We ran r2SCAN on Al₂As₂Bi₃In₃ (Imm2) (cell parameters taken from In₃Al₂As₂Sb₃) and found that its mean distance to the nearest neighbour is 2.646 Å and its mean distance from the Bi site to its 4 nearest neighbours is 2.756 Å. When YScIn₂N₄ (yttrium scandium indium nitride) (P4/mmm) ((001)-plane biaxial strain: +3.6%, cell clamped out of plane) is calculated with r2SCAN, the mean distance to the nearest neighbour is 2.355 Å, the shortest distance from Y to its first shell of neighbours is 2.355 Å and the longest distance from Y to its first shell of neighbours is 2.426 Å.